We ran DFT-r2SCAN on NaSrB5O9 in No. 14 and found that its DOS effective mass md* of the conduction band is 0.64 m0, its effective DOS Nc (T = 300 K) is 1.3e+19 cm^-3, its energy difference between the first and second conduction bands is 0.50 eV, its hole effective mass mp* is 14 m0, its mh* (DOS) is 12 m0 and its NV (300 K) is 9.9e+20 cm^-3. We ran r²SCAN+U on MgCrP2O7 in No. 14 and found that its DOS effective mass md* of the conduction band is 13 m0, its effective DOS Nc (T = 300 K) is 1.1e+21 cm^-3, its energy offset of the next same-spin conduction band is 0.00 eV, its hole effective mass mp* is 18 m0, its mh* (DOS) is 17 m0 and its NV (300 K) is 1.8e+21 cm^-3. We ran r²SCAN+rVV10 on Er2PoS2 in Immm and found that its DOS effective mass md* of the conduction band is 1.2 m0, its effective DOS Nc (T = 300 K) is 3.3e+19 cm^-3, its energy difference between the first and second conduction bands is 0.44 eV, its hole effective mass mp* is 0.35 m0, its mh* (DOS) is 0.56 m0 and its NV (300 K) is 1.1e+19 cm^-3. We ran r²SCAN+rVV10 on SrYAgSe3 (strontium yttrium silver selenide) in No. 62 and found that its DOS effective mass md* of the conduction band is 0.81 m0, its effective DOS Nc (T = 300 K) is 1.8e+19 cm^-3, its energy difference between the first and second conduction bands is 0.14 eV, its hole effective mass mp* is 0.81 m0, its mh* (DOS) is 1.1 m0 and its NV (300 K) is 2.9e+19 cm^-3. We ran DFT-r2SCAN on Pb2SiO4 in No. 2 and found that its DOS effective mass md* of the conduction band is 0.83 m0, its effective DOS Nc (T = 300 K) is 1.9e+19 cm^-3, its energy difference between the first and second conduction bands is 0.01 eV, its hole effective mass mp* is 1.8 m0, its mh* (DOS) is 2.2 m0 and its NV (300 K) is 8.1e+19 cm^-3. When C20H11ClN2O3 in No. 2 is calculated with r²SCAN+rVV10, the DOS effective mass md* of the conduction band is 4.6 m0, the effective DOS Nc (T = 300 K) is 2.4e+20 cm^-3, the energy difference between the first and second conduction bands is 0.39 eV, the hole effective mass mp* is 16 m0, the mh* (DOS) is 8.9 m0 and the NV (300 K) is 6.7e+20 cm^-3. We ran DFT-r2SCAN on MgTa2(P2O7)3 in No. 14 and found that its DOS effective mass md* of the conduction band is 6.3 m0, its effective DOS Nc (T = 300 K) is 3.9e+20 cm^-3, its energy difference between the first and second conduction bands is 0.00 eV, its hole effective mass mp* is 7.2 m0, its mh* (DOS) is 11 m0 and its NV (300 K) is 8.9e+20 cm^-3. We ran r²SCAN+rVV10 on Th2H2SeS2 in R-3m and found that its DOS effective mass md* of the conduction band is 0.86 m0, its effective DOS Nc (T = 300 K) is 2e+19 cm^-3, its energy difference between the first and second conduction bands is 0.09 eV, its hole effective mass mp* is 1.8 m0, its mh* (DOS) is 8.8 m0 and its NV (300 K) is 6.5e+20 cm^-3. We ran r²SCAN+U on Li3Mn2FeO6 (lithium manganese iron oxide) in No. 12 and found that its DOS effective mass md* of the conduction band is 3.0 m0, its effective DOS Nc (T = 300 K) is 1.3e+20 cm^-3, its energy offset of the next same-spin conduction band is 0.04 eV, its hole effective mass mp* is 2.0 m0, its mh* (DOS) is 3.1 m0 and its NV (300 K) is 1.3e+20 cm^-3. We ran DFT-r2SCAN on PaPuGe2O8 in No. 119 and found that its DOS effective mass md* of the conduction band is 13 m0, its effective DOS Nc (T = 300 K) is 1.1e+21 cm^-3, its energy offset of the next same-spin conduction band is 0.05 eV, its separation between Ec↑ and Ec↓ is 0.19 eV, its hole effective mass mp* is 35 m0 and its mh* (DOS) is 12 m0. When C11H9Cl2NO6 in No. 2 is calculated with r²SCAN+rVV10, the DOS effective mass md* of the conduction band is 15 m0, the effective DOS Nc (T = 300 K) is 1.4e+21 cm^-3, the energy difference between the first and second conduction bands is 0.20 eV, the hole effective mass mp* is 9.2 m0, the mh* (DOS) is 8.3 m0 and the NV (300 K) is 6e+20 cm^-3. When RbHgScF6 (rubidium mercury scandium fluoride) in No. 149 is calculated with DFT-r2SCAN, the DOS effective mass md* of the conduction band is 0.97 m0, the effective DOS Nc (T = 300 K) is 2.4e+19 cm^-3, the energy difference between the first and second conduction bands is 2.84 eV, the hole effective mass mp* is 15 m0, the mh* (DOS) is 18 m0 and the NV (300 K) is 1.8e+21 cm^-3. We ran r²SCAN+rVV10 on LiTl3Te2Se6 in No. 12 and found that its DOS effective mass md* of the conduction band is 0.21 m0, its effective DOS Nc (T = 300 K) is 2.3e+18 cm^-3, its energy difference between the first and second conduction bands is 0.50 eV, its hole effective mass mp* is 0.21 m0, its mh* (DOS) is 0.27 m0 and its NV (300 K) is 3.5e+18 cm^-3. When TmZn3P3 in P63/mmc is calculated with DFT-r2SCAN, the DOS effective mass md* of the conduction band is 2.9 m0, the effective DOS Nc (T = 300 K) is 1.2e+20 cm^-3, the energy difference between the first and second conduction bands is 0.00 eV, the hole effective mass mp* is 0.44 m0, the mh* (DOS) is 0.73 m0 and the NV (300 K) is 1.6e+19 cm^-3. We ran DFT-r2SCAN on NaSr3IrO6 (sodium strontium iridium oxide) in No. 167 and found that its DOS effective mass md* of the conduction band is 3.4 m0, its effective DOS Nc (T = 300 K) is 1.6e+20 cm^-3, its energy offset of the next same-spin conduction band is 0.01 eV, its hole effective mass mp* is 8.6 m0, its mh* (DOS) is 5.7 m0 and its NV (300 K) is 3.4e+20 cm^-3. We ran r²SCAN+rVV10 on SrHBr3 in No. 33 and found that its DOS effective mass md* of the conduction band is 0.36 m0, its effective DOS Nc (T = 300 K) is 5.5e+18 cm^-3, its energy difference between the first and second conduction bands is 0.34 eV, its hole effective mass mp* is 3.7 m0, its mh* (DOS) is 3.2 m0 and its NV (300 K) is 1.4e+20 cm^-3.